Ba2VO4 in P21/c by r2SCAN+U => atomic volume 17.3 Å³ per atom